When an In atom (bonded to 6 O; 2.52 Å from the defect) at interstitial H (charge -1; as a hydroxyl; nearest metals Ga at 2.4 Å, In at 2.5 Å, Zn at 2.5 Å, In at 2.8 Å and In at 2.8 Å) in non-crystalline InGaZnO4 formed by cooling at 270 kelvin per picosecond is calculated with LAK on r2SCAN geometries (remark: such values missed their lab check, which had only other elements; a learned potential made the glass; metals trap two of the electrons, and in HSE06 such forms are almost never as stable as charge +1; includes a lasting rearrangement of the glass), the C_Q(¹¹⁵In) is -134 MHz.